Calculated properties

Formula, Space group, Case, Theory, Remark, Result
Fe2CsP2, I4/mmm, -, PET-OMat-S (machine-learned potential), -, average volume per atom 20.7 Å³ per atom
cadmium metagermanate (CdGeO3), R-3c, at p = 10 GPa, DFT (LDA), -, calculated energy band gap 1.58 eV
TeAsBr, P3m1, -, vdW-DF-cx, without LO-TO splitting, highest optical phonon frequency at Γ 238 1/cm
Ni5Fe3Mn2, P4/mmm, -, MEAM (force field), -, lowest optical phonon frequency at Γ (imaginary shown as negative) 51.67 1/cm